Calculated properties

DFT-r2SCAN predicts that an O atom (bonded to 1 Ga and 2 Zn; 3.89 Å from the defect) at an O vacancy holding one H (charge +1; as H on metal; the missing O was bonded to 2 Ga and 1 Zn; nearest metals Ga at 1.7 Å, Zn at 2.9 Å, Ga at 3.0 Å, Zn at 3.4 Å and Zn at 3.4 Å) in amorphous Ga-Zn oxide (Ga:Zn = 1:2) (remark: such values missed their lab check; a learned potential made the glass) has a ¹⁷O quadrupolar coupling constant C_Q of 5.11 MHz and an electric-field-gradient (EFG) asymmetry η of 0.03.

r2SCAN with semicore states predicts that an O atom (bonded to 1 In and 2 Ga at 1.84 to 2.07 Å) in amorphous In-Ga-O with In:Ga = 1:2 (defect-free, quenched sample 1) (remark: such values missed their lab check; a learned potential made the glass) has a ¹⁷O quadrupolar coupling constant C_Q of 5.57 MHz.

HSE06 on r2SCAN geometries gives an O atom (bonded to 3 In and 1 Ga at 1.94 to 2.34 Å) in amorphous oxide with a metal composition of In:Ga:Zn = 2:2:1 (defect-free, quenched sample 7) (remark: such values missed their lab check; a learned potential made the glass) a ¹⁷O quadrupolar coupling constant C_Q of -2.86 MHz.

HSE06 on r2SCAN geometries predicts that an O atom (bonded to 3 In and 1 Ga; 3.32 Å from the defect) at interstitial H (charge -1; as H on metal; nearest metals In at 1.8 Å, In at 2.7 Å, In at 2.7 Å, In at 3.1 Å and In at 3.1 Å) in amorphous oxide with a metal composition of In:Ga:Zn = 10:1:1 (remark: such values missed their lab check; a learned potential made the glass; usually not the lowest form at this charge) has a ¹⁷O quadrupolar coupling constant C_Q of 2.11 MHz.

LAK on r2SCAN geometries gives an O atom (bonded to 2 Ga and 1 Zn; 3.53 Å from the defect) at an O vacancy (charge 0; the missing O was bonded to 1 In and 3 Zn; nearest metals In at 1.4 Å, Zn at 1.7 Å, Zn at 2.1 Å, Zn at 2.4 Å and Ga at 3.7 Å) in amorphous InGaZnO4 quenched at 270 K/ps (remark: such values missed their lab check; a learned potential made the glass) a ¹⁷O quadrupolar coupling constant C_Q of 5.23 MHz.

HSE06 on r2SCAN geometries predicts that an O atom (neighbours Ga at 1.82 Å (which has 4 O), Zn at 1.90 Å (4 O), Ga at 1.92 Å (3 O); 3.29 Å from the defect) at an O vacancy holding one H (charge -1; as H on metal; the missing O was bonded to 1 In and 2 Ga; nearest metals Ga at 1.7 Å, In at 1.8 Å, Ga at 2.3 Å, Ga at 3.2 Å and Ga at 3.3 Å) in amorphous oxide with a metal composition of In:Ga:Zn = 1:4:1 (remark: such values missed their lab check; a learned potential made the glass; metals trap two of the electrons, and in HSE06 such forms are almost never as stable as charge +1) has a ¹⁷O quadrupolar coupling constant C_Q of 4.68 MHz and an electric-field-gradient (EFG) asymmetry η of 0.10.

DFT-r2SCAN gives an O atom (neighbours In at 2.08 Å (which has 6 O), In at 2.10 Å (5 O), In at 2.23 Å (3 O); 2.43 Å from the defect) at an O vacancy holding one H (charge -1; as H on metal; the missing O was bonded to 3 In; nearest metals In at 1.5 Å, In at 2.1 Å, In at 2.4 Å, Zn at 2.4 Å and In at 3.6 Å) in amorphous In-Zn-O with In:Zn = 2:1 (remark: such values missed their lab check; a learned potential made the glass; it may ionize in a larger cell; metals trap two of the electrons, and in HSE06 such forms are almost never as stable as charge +1; includes a lasting rearrangement of the glass) a ¹⁷O quadrupolar coupling constant C_Q of 5.22 MHz and an electric-field-gradient (EFG) asymmetry η of 0.29.

LAK on r2SCAN geometries predicts that an O atom (bonded to 3 In; 3.66 Å from the defect) at an O vacancy holding one H (charge -1; as H on metal; the missing O was bonded to 3 In and 1 Zn; nearest metals In at 1.9 Å, Zn at 2.3 Å, In at 2.3 Å, In at 2.5 Å and In at 3.7 Å) in amorphous In-Ga-Zn oxide (In:Ga:Zn = 5:1:3) (remark: such values missed their lab check; a learned potential made the glass; it may ionize in a larger cell; metals trap two of the electrons, and in HSE06 such forms are almost never as stable as charge +1) has a ¹⁷O quadrupolar coupling constant C_Q of 5.59 MHz.

LAK on r2SCAN geometries predicts that an O atom (bonded to 1 In, 1 Ga and 2 Zn; to 1 In, 1 Ga and 1 Zn without the defect; 3.47 Å from the defect) at an O vacancy holding two H (charge +2; as one H on metal and a hydroxyl; the missing O was bonded to 2 In and 2 Zn; nearest metals In at 2.0 Å, Zn at 2.5 Å, In at 2.8 Å, Zn at 3.1 Å and Zn at 3.5 Å) in amorphous In-Ga-Zn oxide (In:Ga:Zn = 1:1:2) (remark: such values missed their lab check; a learned potential made the glass) has a ¹⁷O quadrupolar coupling constant C_Q of -0.93 MHz.

LAK on r2SCAN geometries predicts that an O atom (bonded to 2 Ga and 1 Zn; 3.07 Å from the defect) at an O vacancy (charge 0; the missing O was bonded to 3 Ga; nearest metals Ga at 1.5 Å, Ga at 1.9 Å, Ga at 2.5 Å, Ga at 3.1 Å and Ga at 3.5 Å) in amorphous Ga-Zn-O with Ga:Zn = 5:1 (remark: such values missed their lab check; a learned potential made the glass) has a ¹⁷O quadrupolar coupling constant C_Q of 4.82 MHz.

DFT-r2SCAN gives an O atom (neighbours Ga at 1.82 Å (which has 4 O), Zn at 1.96 Å (5 O), Ga at 2.01 Å (5 O), Zn at 2.28 Å (4 O); 3.37 Å from the defect) at interstitial H (charge -1; as H on metal; nearest metals In at 1.8 Å, Zn at 2.2 Å, Zn at 2.9 Å, Zn at 2.9 Å and Ga at 3.1 Å) in amorphous In-Ga-Zn oxide (In:Ga:Zn = 1:3:2) (remark: such values missed their lab check; a learned potential made the glass; usually not the lowest form at this charge; includes a lasting rearrangement of the glass) a ¹⁷O quadrupolar coupling constant C_Q of 3.89 MHz and an electric-field-gradient (EFG) asymmetry η of 0.62.

HSE06 on r2SCAN geometries predicts that an O atom (bonded to 1 In, 1 Ga and 2 Zn; 2.50 Å from the defect) at an O vacancy holding two H (charge 0; as two H on metals; the missing O was bonded to 1 In, 1 Ga and 2 Zn; nearest metals Zn at 1.9 Å, Ga at 1.9 Å, Zn at 2.2 Å, In at 2.8 Å and Ga at 3.4 Å) in amorphous oxide with a metal composition of In:Ga:Zn = 3:1:2 (remark: such values missed their lab check; a learned potential made the glass) has a ¹⁷O quadrupolar coupling constant C_Q of -2.29 MHz.

LAK on r2SCAN geometries predicts that an O atom (bonded to 2 In and 1 Zn; 3.16 Å from the defect) at an O vacancy holding one H (charge +1; as H on metal; the missing O was bonded to 3 In and 1 Zn; nearest metals Zn at 1.8 Å, In at 2.2 Å, In at 2.4 Å, In at 2.6 Å and In at 3.2 Å) in amorphous In-Ga-Zn oxide (In:Ga:Zn = 2:1:2) (remark: such values missed their lab check; a learned potential made the glass) has a ¹⁷O quadrupolar coupling constant C_Q of 4.39 MHz.

DFT-r2SCAN predicts that an O atom (neighbours Zn at 1.83 Å (which has 3 O), Ga at 1.88 Å (5 O), Zn at 2.15 Å (5 O), In at 2.33 Å (6 O); 2.44 Å from the defect) at an O vacancy holding one H (charge -1; as H on metal; the missing O was bonded to 1 Ga and 3 Zn; nearest metals Zn at 1.7 Å, Zn at 1.8 Å, Zn at 2.3 Å, Ga at 2.8 Å and In at 3.5 Å) in amorphous oxide with a metal composition of In:Ga:Zn = 1:2:1 (remark: such values missed their lab check; a learned potential made the glass; metals trap two of the electrons, and in HSE06 such forms are almost never as stable as charge +1) has a ¹⁷O quadrupolar coupling constant C_Q of -3.49 MHz and an electric-field-gradient (EFG) asymmetry η of 0.62.

DFT-r2SCAN predicts that an O atom (bonded to 1 In and 4 Zn; 2.67 Å from the defect) at interstitial H (charge -1; as a hydroxyl; nearest metals Zn at 2.5 Å, Zn at 2.5 Å, Zn at 2.6 Å, In at 2.6 Å and In at 2.6 Å) in amorphous In-Zn-O with In:Zn = 1:1 (remark: such values missed their lab check; a learned potential made the glass; metals trap two of the electrons, and in HSE06 such forms are almost never as stable as charge +1) has a ¹⁷O quadrupolar coupling constant C_Q of 3.23 MHz and an electric-field-gradient (EFG) asymmetry η of 0.58.

DFT-r2SCAN predicts that an O atom (bonded to 4 In; 3.05 Å from the defect) at interstitial H (charge -1; as H on metal; nearest metals In at 1.9 Å, In at 2.0 Å, In at 2.9 Å, In at 3.0 Å and In at 3.2 Å) in amorphous In2O3 (a-In2O3) (remark: such values missed their lab check; a learned potential made the glass; usually not the lowest form at this charge) has a ¹⁷O quadrupolar coupling constant C_Q of -3.32 MHz and an electric-field-gradient (EFG) asymmetry η of 0.52.